First-principles data

## Nb<sub>2</sub>TiN<sub>3</sub> (Immm), (100) in-plane biaxial strain of +1.5%
GGA-PBEsol results
near-Fermi-level density of states (DOS, window half-width ≈ 0.2 eV): 0.437 states/eV per atom
strain-induced change in total energy: 7.809 meV atom⁻¹
average in-plane stress (tensile positive): 8.203 GPa

## SnGeS<sub>3</sub>, two-dimensional crystal, both in-plane lattice constants changed by +2%
HSE06@PBE results
E<sub>vac</sub> − E<sub>VBM</sub>: 6.30 eV

## FePt3Pd12 (P4/mmm)
EAM (force field) results
volume per atom: 14.5 A^3/atom

## C12H4I4Te2S4 (P-1)
vdW-DF2 results
remark: doubtful
m<sub>e</sub>*: 0.72 m0